{"compound": "GaCl", "space_group": "C2/m, monoclinic", "system": "two-dimensional (2D) nanosheet, 1-layer", "method": "HSE06+D3", "calculated bandgap [eV]": 1.54}
{"compound": "CaNbB4", "space_group": "P6/mmm, hexagonal", "method": "SevenNet-l3i5 (machine-learned potential)", "G_Hill [GPa]": 129.0, "E_VRH [GPa]": 319.7, "elastic tensor component C11 [GPa]": 402.1, "elastic tensor component C12 [GPa]": 115.0, "elastic tensor component C13 [GPa]": 124.1, "elastic tensor component C33 [GPa]": 315.9}